Simulation summary

Crystal  Symmetry  Case  Method  Remark  Result
AgCuGa2Se4  I-4  mobile holes (h⁺)  HSE06 + spin-orbit coupling  -  Seebeck coefficient α for a doping density of 1e+18/cm³ at 300 K 463 μV K⁻¹; Seebeck coefficient α for a doping density of 1e+19/cm³ at 300 K 276 μV K⁻¹; Seebeck coefficient α for a doping density of 1e+20/cm³ at 300 K 135 μV K⁻¹; Seebeck coefficient α for a doping density of 1e+21/cm³ at 300 K 57 μV K⁻¹
GeNiPt2  Fmmm  electron carriers  HSE06 + spin-orbit coupling  -  Seebeck coefficient α for a doping density of 1e+18/cm³ at 300 K 20 μV K⁻¹; Seebeck coefficient α for a doping density of 1e+19/cm³ at 300 K 19 μV K⁻¹; Seebeck coefficient α for a doping density of 1e+20/cm³ at 300 K 14 μV K⁻¹; Seebeck coefficient α for a doping density of 1e+21/cm³ at 300 K -17 μV K⁻¹
Ag2Se3Si  Cmc21  mobile holes (h⁺)  r2SCAN + spin-orbit coupling  The undoped crystal's own electrons and holes change the coefficient by 10 μV/K or more up to 10¹⁸ per cm³ at 900 K, and the second set's often at heavier doping and lower temperature too. Those values hang on the gap, and on giving electrons and holes the same relaxation time. r2SCAN usually makes a gap too narrow. HSE06 gives these bands a gap of 1.47 eV  Seebeck coefficient α for a doping density of 1e+18/cm³ at 300 K 512 μV K⁻¹; Seebeck coefficient α for a doping density of 1e+19/cm³ at 300 K 315 μV K⁻¹; Seebeck coefficient α for a doping density of 1e+20/cm³ at 300 K 133 μV K⁻¹; Seebeck coefficient α for a doping density of 1e+21/cm³ at 300 K 42 μV K⁻¹
LuAlO3  I4/mcm  holes  HSE06 + spin-orbit coupling  -  Seebeck coefficient α for a doping density of 1e+18/cm³ at 300 K 776 μV K⁻¹; Seebeck coefficient α for a doping density of 1e+19/cm³ at 300 K 578 μV K⁻¹; Seebeck coefficient α for a doping density of 1e+20/cm³ at 300 K 383 μV K⁻¹; Seebeck coefficient α for a doping density of 1e+21/cm³ at 300 K 201 μV K⁻¹
Zn3V2O8  Cmce  electrons  r2SCAN + spin-orbit coupling  -  Seebeck coefficient α for a doping density of 1e+18/cm³ at 300 K -740 μV K⁻¹; Seebeck coefficient α for a doping density of 1e+19/cm³ at 300 K -542 μV K⁻¹; Seebeck coefficient α for a doping density of 1e+20/cm³ at 300 K -343 μV K⁻¹; Seebeck coefficient α for a doping density of 1e+21/cm³ at 300 K -145 μV K⁻¹
NdSe2Tl  R-3m  mobile holes (h⁺)  HSE06  -  Seebeck coefficient α for a doping density of 1e+18/cm³ at 300 K 324 μV K⁻¹; Seebeck coefficient α for a doping density of 1e+19/cm³ at 300 K 145 μV K⁻¹; Seebeck coefficient α for a doping density of 1e+20/cm³ at 300 K 42 μV K⁻¹
B2H8Sr  Pbcn  electron carriers  HSE06 + spin-orbit coupling  -  Seebeck coefficient α for a doping density of 1e+18/cm³ at 300 K -561 μV K⁻¹; Seebeck coefficient α for a doping density of 1e+19/cm³ at 300 K -364 μV K⁻¹; Seebeck coefficient α for a doping density of 1e+20/cm³ at 300 K -181 μV K⁻¹; Seebeck coefficient α for a doping density of 1e+21/cm³ at 300 K -67 μV K⁻¹
BaAl2Sb2O7  R32  electrons  HSE06 + spin-orbit coupling  -  Seebeck coefficient α for a doping density of 1e+18/cm³ at 300 K -603 μV K⁻¹; Seebeck coefficient α for a doping density of 1e+19/cm³ at 300 K -405 μV K⁻¹; Seebeck coefficient α for a doping density of 1e+20/cm³ at 300 K -207 μV K⁻¹; Seebeck coefficient α for a doping density of 1e+21/cm³ at 300 K -44 μV K⁻¹
Ag3AsO4  P-43n  electron carriers  r2SCAN + spin-orbit coupling  The undoped crystal's own electrons and holes change the coefficient by 10 μV/K or more up to 10¹⁹ per cm³ at 300 K, up to 10¹⁹ at 600 K and up to 10²⁰ at 900 K, and the second set's often at heavier doping and lower temperature too. Those values hang on the gap, and on giving electrons and holes the same relaxation time. r2SCAN usually makes a gap too narrow. HSE06 gives these bands a gap of 1.23 eV  Seebeck coefficient α for a doping density of 1e+18/cm³ at 300 K -104 μV K⁻¹; Seebeck coefficient α for a doping density of 1e+19/cm³ at 300 K -123 μV K⁻¹; Seebeck coefficient α for a doping density of 1e+20/cm³ at 300 K -43 μV K⁻¹
MgHgSe2  Pmn21  holes  HSE06 + spin-orbit coupling  -  Seebeck coefficient α for a doping density of 1e+18/cm³ at 300 K 521 μV K⁻¹; Seebeck coefficient α for a doping density of 1e+19/cm³ at 300 K 323 μV K⁻¹; Seebeck coefficient α for a doping density of 1e+20/cm³ at 300 K 131 μV K⁻¹; Seebeck coefficient α for a doping density of 1e+21/cm³ at 300 K 29 μV K⁻¹
defect chalcopyrite CdGa2Se4  -  electron carriers  HSE06 + spin-orbit coupling  -  Seebeck coefficient α for a doping density of 1e+18/cm³ at 300 K -270 μV K⁻¹; Seebeck coefficient α for a doping density of 1e+19/cm³ at 300 K -105 μV K⁻¹; Seebeck coefficient α for a doping density of 1e+20/cm³ at 300 K -28 μV K⁻¹
GaMgY  P-62m  mobile holes (h⁺)  r2SCAN + spin-orbit coupling  The undoped crystal's own electrons and holes change the coefficient by 10 μV/K or more up to 10²⁰ per cm³ at 300 K, up to 10²¹ at 600 K and up to 10²¹ at 900 K, and the second set's often at heavier doping and lower temperature too. Those values, of which some even have their sign reversed, hang on the overlap, and on giving electrons and holes the same relaxation time. r2SCAN can close a real gap. HSE06 gives these bands no gap  Seebeck coefficient α for a doping density of 1e+18/cm³ at 300 K -16 μV K⁻¹; Seebeck coefficient α for a doping density of 1e+19/cm³ at 300 K -16 μV K⁻¹; Seebeck coefficient α for a doping density of 1e+20/cm³ at 300 K -14 μV K⁻¹; Seebeck coefficient α for a doping density of 1e+21/cm³ at 300 K 25 μV K⁻¹
AgS4ScSn  Imma  mobile holes (h⁺)  r2SCAN + spin-orbit coupling  The undoped crystal's own electrons and holes change the coefficient by 10 μV/K or more up to 10¹⁹ per cm³ at 600 K and up to 10²⁰ at 900 K, and the second set's often at heavier doping and lower temperature too. Those values, of which some even have their sign reversed, hang on the gap, and on giving electrons and holes the same relaxation time. r2SCAN usually makes a gap too narrow. HSE06 gives these bands a gap of 0.92 eV  Seebeck coefficient α for a doping density of 1e+18/cm³ at 300 K 550 μV K⁻¹; Seebeck coefficient α for a doping density of 1e+19/cm³ at 300 K 355 μV K⁻¹; Seebeck coefficient α for a doping density of 1e+20/cm³ at 300 K 177 μV K⁻¹; Seebeck coefficient α for a doping density of 1e+21/cm³ at 300 K 74 μV K⁻¹
GaNaO2  Pna21  electron carriers  HSE06 + spin-orbit coupling  -  Seebeck coefficient α for a doping density of 1e+18/cm³ at 300 K -368 μV K⁻¹; Seebeck coefficient α for a doping density of 1e+19/cm³ at 300 K -181 μV K⁻¹; Seebeck coefficient α for a doping density of 1e+20/cm³ at 300 K -53 μV K⁻¹
Pb2Se5  P1  mobile holes (h⁺)  r2SCAN + spin-orbit coupling  The undoped crystal's own electrons and holes change the coefficient by 10 μV/K or more up to 10¹⁸ per cm³ at 300 K, up to 10¹⁹ at 600 K and up to 10²⁰ at 900 K, and the second set's often at heavier doping and lower temperature too. Those values, of which some even have their sign reversed, hang on the gap, and on giving electrons and holes the same relaxation time. r2SCAN usually makes a gap too narrow. HSE06 gives these bands a gap of 0.59 eV  Seebeck coefficient α for a doping density of 1e+18/cm³ at 300 K 367 μV K⁻¹; Seebeck coefficient α for a doping density of 1e+19/cm³ at 300 K 251 μV K⁻¹; Seebeck coefficient α for a doping density of 1e+20/cm³ at 300 K 104 μV K⁻¹; Seebeck coefficient α for a doping density of 1e+21/cm³ at 300 K 62 μV K⁻¹
BiS2Tl  R-3m  electron carriers  r2SCAN + spin-orbit coupling  The undoped crystal's own electrons and holes change the coefficient by 10 μV/K or more up to 10¹⁹ per cm³ at 600 K and up to 10¹⁹ at 900 K, and the second set's often at heavier doping and lower temperature too. Those values hang on the gap, and on giving electrons and holes the same relaxation time. r2SCAN usually makes a gap too narrow. HSE06 gives these bands a gap of 0.27 eV  Seebeck coefficient α for a doping density of 1e+18/cm³ at 300 K -210 μV K⁻¹; Seebeck coefficient α for a doping density of 1e+19/cm³ at 300 K -105 μV K⁻¹; Seebeck coefficient α for a doping density of 1e+20/cm³ at 300 K -67 μV K⁻¹
palmierite-type O8Sr3V2  -  electron carriers  HSE06 + spin-orbit coupling  -  Seebeck coefficient α for a doping density of 1e+18/cm³ at 300 K -678 μV K⁻¹; Seebeck coefficient α for a doping density of 1e+19/cm³ at 300 K -480 μV K⁻¹; Seebeck coefficient α for a doping density of 1e+20/cm³ at 300 K -284 μV K⁻¹; Seebeck coefficient α for a doping density of 1e+21/cm³ at 300 K -108 μV K⁻¹
BeHgTe2  I-42d  electron carriers  r2SCAN + spin-orbit coupling  -  Seebeck coefficient α for a doping density of 1e+18/cm³ at 300 K -507 μV K⁻¹; Seebeck coefficient α for a doping density of 1e+19/cm³ at 300 K -312 μV K⁻¹; Seebeck coefficient α for a doping density of 1e+20/cm³ at 300 K -139 μV K⁻¹; Seebeck coefficient α for a doping density of 1e+21/cm³ at 300 K -40 μV K⁻¹
ordered Ba0.5Sr0.5BiO3  P21  mobile holes (h⁺)  r2SCAN + spin-orbit coupling  The undoped crystal's own electrons and holes change the coefficient by 10 μV/K or more up to 10¹⁸ per cm³ at 600 K and up to 10¹⁹ at 900 K, and the second set's often at heavier doping and lower temperature too. Those values, of which some even have their sign reversed, hang on the gap, and on giving electrons and holes the same relaxation time. r2SCAN usually makes a gap too narrow. HSE06 gives these bands a gap of 1.00 eV  Seebeck coefficient α for a doping density of 1e+18/cm³ at 300 K 645 μV K⁻¹; Seebeck coefficient α for a doping density of 1e+19/cm³ at 300 K 446 μV K⁻¹; Seebeck coefficient α for a doping density of 1e+20/cm³ at 300 K 249 μV K⁻¹; Seebeck coefficient α for a doping density of 1e+21/cm³ at 300 K 78 μV K⁻¹
CuS4ScTi  Imma  electron carriers  r2SCAN + spin-orbit coupling  The undoped crystal's own electrons and holes change the coefficient by 10 μV/K or more up to 10²⁰ per cm³ at 300 K, up to 10²⁰ at 600 K and up to 10²¹ at 900 K, and the second set's often at heavier doping and lower temperature too. Those values, of which some even have their sign reversed, hang on the overlap, and on giving electrons and holes the same relaxation time. r2SCAN can close a real gap. HSE06 gives these bands a gap of 0.34 eV  Seebeck coefficient α for a doping density of 1e+18/cm³ at 300 K 19 μV K⁻¹; Seebeck coefficient α for a doping density of 1e+19/cm³ at 300 K 5 μV K⁻¹; Seebeck coefficient α for a doping density of 1e+20/cm³ at 300 K -72 μV K⁻¹; Seebeck coefficient α for a doping density of 1e+21/cm³ at 300 K -41 μV K⁻¹
Li2O2  C2/m  mobile holes (h⁺)  r2SCAN + spin-orbit coupling  -  Seebeck coefficient α for a doping density of 1e+18/cm³ at 300 K 674 μV K⁻¹; Seebeck coefficient α for a doping density of 1e+19/cm³ at 300 K 476 μV K⁻¹; Seebeck coefficient α for a doping density of 1e+20/cm³ at 300 K 281 μV K⁻¹; Seebeck coefficient α for a doping density of 1e+21/cm³ at 300 K 115 μV K⁻¹
Au3NbTe4  P-43m  electron carriers  r2SCAN + spin-orbit coupling  The undoped crystal's own electrons and holes change the coefficient by 10 μV/K or more up to 10¹⁸ per cm³ at 900 K, and the second set's often at heavier doping and lower temperature too. Those values hang on the gap, and on giving electrons and holes the same relaxation time. r2SCAN usually makes a gap too narrow. HSE06 gives these bands a gap of 1.46 eV  Seebeck coefficient α for a doping density of 1e+18/cm³ at 300 K -701 μV K⁻¹; Seebeck coefficient α for a doping density of 1e+19/cm³ at 300 K -503 μV K⁻¹; Seebeck coefficient α for a doping density of 1e+20/cm³ at 300 K -308 μV K⁻¹; Seebeck coefficient α for a doping density of 1e+21/cm³ at 300 K -134 μV K⁻¹
perovskite KMgF3  Pm-3m  holes  HSE06 + spin-orbit coupling  -  Seebeck coefficient α for a doping density of 1e+18/cm³ at 300 K 802 μV K⁻¹; Seebeck coefficient α for a doping density of 1e+19/cm³ at 300 K 604 μV K⁻¹; Seebeck coefficient α for a doping density of 1e+20/cm³ at 300 K 406 μV K⁻¹; Seebeck coefficient α for a doping density of 1e+21/cm³ at 300 K 211 μV K⁻¹
Sr2HfS4  Pbam  holes  r2SCAN + spin-orbit coupling  -  Seebeck coefficient α for a doping density of 1e+18/cm³ at 300 K 467 μV K⁻¹; Seebeck coefficient α for a doping density of 1e+19/cm³ at 300 K 275 μV K⁻¹; Seebeck coefficient α for a doping density of 1e+20/cm³ at 300 K 119 μV K⁻¹; Seebeck coefficient α for a doping density of 1e+21/cm³ at 300 K 41 μV K⁻¹
BaAu2SnS4  C2221  electrons  r2SCAN + spin-orbit coupling  The undoped crystal's own electrons and holes change the coefficient by 10 μV/K or more up to 10¹⁸ per cm³ at 900 K, and the second set's often at heavier doping and lower temperature too. Those values hang on the gap, and on giving electrons and holes the same relaxation time. r2SCAN usually makes a gap too narrow. HSE06 gives these bands a gap of 1.40 eV  Seebeck coefficient α for a doping density of 1e+18/cm³ at 300 K -377 μV K⁻¹; Seebeck coefficient α for a doping density of 1e+19/cm³ at 300 K -189 μV K⁻¹; Seebeck coefficient α for a doping density of 1e+20/cm³ at 300 K -58 μV K⁻¹; Seebeck coefficient α for a doping density of 1e+21/cm³ at 300 K -21 μV K⁻¹
GeKLaS4  P21  mobile holes (h⁺)  r2SCAN + spin-orbit coupling  -  Seebeck coefficient α for a doping density of 1e+18/cm³ at 300 K 577 μV K⁻¹; Seebeck coefficient α for a doping density of 1e+19/cm³ at 300 K 379 μV K⁻¹; Seebeck coefficient α for a doping density of 1e+20/cm³ at 300 K 186 μV K⁻¹; Seebeck coefficient α for a doping density of 1e+21/cm³ at 300 K 29 μV K⁻¹
LaPdScTe3  P21/m  electron carriers  r2SCAN + spin-orbit coupling  The undoped crystal's own electrons and holes change the coefficient by 10 μV/K or more up to 10²⁰ per cm³ at 300 K, up to 10²⁰ at 600 K and up to 10²⁰ at 900 K, and the second set's often at heavier doping and lower temperature too. Those values hang on the overlap, and on giving electrons and holes the same relaxation time. r2SCAN can close a real gap. HSE06 gives these bands no gap  Seebeck coefficient α for a doping density of 1e+18/cm³ at 300 K -3 μV K⁻¹; Seebeck coefficient α for a doping density of 1e+19/cm³ at 300 K -5 μV K⁻¹; Seebeck coefficient α for a doping density of 1e+20/cm³ at 300 K -23 μV K⁻¹; Seebeck coefficient α for a doping density of 1e+21/cm³ at 300 K -25 μV K⁻¹
Mg5ZnN4  Pmmn  holes  r2SCAN + spin-orbit coupling  -  Seebeck coefficient α for a doping density of 1e+18/cm³ at 300 K 658 μV K⁻¹; Seebeck coefficient α for a doping density of 1e+19/cm³ at 300 K 460 μV K⁻¹; Seebeck coefficient α for a doping density of 1e+20/cm³ at 300 K 269 μV K⁻¹; Seebeck coefficient α for a doping density of 1e+21/cm³ at 300 K 102 μV K⁻¹
B2F2O3Sn  P31m  mobile holes (h⁺)  r2SCAN + spin-orbit coupling  -  Seebeck coefficient α for a doping density of 1e+18/cm³ at 300 K 631 μV K⁻¹; Seebeck coefficient α for a doping density of 1e+19/cm³ at 300 K 434 μV K⁻¹; Seebeck coefficient α for a doping density of 1e+20/cm³ at 300 K 242 μV K⁻¹; Seebeck coefficient α for a doping density of 1e+21/cm³ at 300 K 99 μV K⁻¹
ScI3  R-3  holes  r2SCAN + spin-orbit coupling  -  Seebeck coefficient α for a doping density of 1e+18/cm³ at 300 K 542 μV K⁻¹; Seebeck coefficient α for a doping density of 1e+19/cm³ at 300 K 345 μV K⁻¹; Seebeck coefficient α for a doping density of 1e+20/cm³ at 300 K 164 μV K⁻¹; Seebeck coefficient α for a doping density of 1e+21/cm³ at 300 K 44 μV K⁻¹
3R-MoSSe  -  electron carriers  r2SCAN + spin-orbit coupling  The undoped crystal's own electrons and holes change the coefficient by 10 μV/K or more up to 10¹⁸ per cm³ at 900 K, and the second set's often at heavier doping and lower temperature too. Those values hang on the gap, and on giving electrons and holes the same relaxation time. r2SCAN usually makes a gap too narrow. HSE06 gives these bands a gap of 1.33 eV  Seebeck coefficient α for a doping density of 1e+18/cm³ at 300 K -616 μV K⁻¹; Seebeck coefficient α for a doping density of 1e+19/cm³ at 300 K -420 μV K⁻¹; Seebeck coefficient α for a doping density of 1e+20/cm³ at 300 K -239 μV K⁻¹; Seebeck coefficient α for a doping density of 1e+21/cm³ at 300 K -95 μV K⁻¹
Sr2BiSbO6  C2/m  holes  r2SCAN + spin-orbit coupling  -  Seebeck coefficient α for a doping density of 1e+18/cm³ at 300 K 618 μV K⁻¹; Seebeck coefficient α for a doping density of 1e+19/cm³ at 300 K 420 μV K⁻¹; Seebeck coefficient α for a doping density of 1e+20/cm³ at 300 K 226 μV K⁻¹; Seebeck coefficient α for a doping density of 1e+21/cm³ at 300 K 62 μV K⁻¹